Crystal; Case; Theory; Remark; Result
initially clean amorphous Al2O3 with 5.4 O atoms per nm² each replaced by 2 F; 1.11 nm² cell; r2SCAN+rVV10; "a rebuilt layer, which a real surface needn't reach; one patch of a glass that a learned potential made; the slab may be too thin"; back bonds broken per computational cell 3
binding of F⁻ to [CeF4(H2O)3]⁻ in water to give [CeF5]²⁻ and 3 H2O; -; ωB97M-V/SMD//B3LYP-D4 with no outer waters; "this method missed its lab check; the method's mean absolute error on like measurements is 9.3 log units"; "log10 of the stability constant at 25 °C 11.6; standard molar Gibbs energy of reaction at 25 °C -66.1 kJ mol⁻¹"